Computed values

| Crystal | Space group | System | measured | Theory | Remark | Electron effective mass [m_e] |
|---|---|---|---|---|---|---|
| Zn3P2O8 | P-1 | -1.5% uniaxial strain along [010] | - | r2SCAN+D4 | - | 0.43 |
| CO$_{2}$ | P4$_{2}$/mnm, #136 | under 2 GPa | - | rev-vdW-DF2 | - | 0.81 |
| Ga6P4SbAs | C222 | - | - | rSCAN | - | 0.13 |
| 1T-HfS2 | P-3m1 | +1% uniaxial strain along [0001] | - | vdW-DF-C09 | - | 0.51 |
| KMg$_{4}$PAs$_{2}$ | P4/mmm, #123 | under 1 GPa | - | DFT-HSE06 | - | 0.38 |
| tetragonal rutile SnO$_{2}$ | - | - | electron mass 0.3 m_e (density-of-states) | DFT-r2SCAN | - | 0.21 |
| CuGa$_{2}$PS$_{2}$ | I$\bar{4}$m2, #119 | - | - | DFT-r2SCAN | - | 0.18 |
| Pb$_{3}$Ge$_{5}$Se$_{2}$Te$_{6}$ | Cm, #8 | under uniaxial strain of +1% in the [100] direction, other dimensions fixed | - | DFT-r2SCAN | - | 0.39 |
| ScGaBr6 | Fm-3m | on the lattice of YGaBr6 | - | DFT-PBEsol | doubtful: the gap is so narrow that the bands may be inverted | 0.18 |
| 4H-GeC | P63mc | -3% uniaxial strain along [0001] | - | DFT-HSE06 | - | 0.33 |
| A-type Y$_{2}$O$_{3}$ | - | under uniaxial strain of -1% in the [11$\bar{2}$0] direction | - | DFT-PBEsol | - | 0.77 |
| Cu$_{2}$AlGaSe$_{4}$ | I$\bar{4}$, #82 | - | - | PBEsol+SOC | - | 0.07 |